First-principles data

the reaction Mo(N(CH3)2)N* → Mo(N(CH3)2)* + N* on Mo/N-terminated β-Mo2N(001) by RPBE//rev-vdW-DF2 → activation barrier relative to the adsorbed reactant 1.43 eV
the reaction CH3C(CH)CH3* → CH3C(C)CH3* + H* on Ru(0001) by rev-vdW-DF2 (remark: this method missed its lab check) → activation barrier relative to the adsorbed reactant 0.11 eV
the reaction SiClCH2CHCH2* → SiCH2CHCH2* + Cl* on Si-terminated PtSi(011) (axes b < a < c) by optB88-vdW//rev-vdW-DF2 (remark: the same calculation in rev-vdW-DF2 missed its lab check; the barrier may be far too high, as the path may not begin at the reactant's lowest pose) → activation barrier relative to the adsorbed reactant 0.66 eV
reaction CO* → C* + O* on Mo/Si-terminated tetragonal MoSi2(110) by rev-vdW-DF2 (remark: this method missed its lab check; a much lower path may exist) → activation barrier relative to the adsorbed reactant 1.70 eV, saddle-point energy with respect to the gaseous reactant -0.33 eV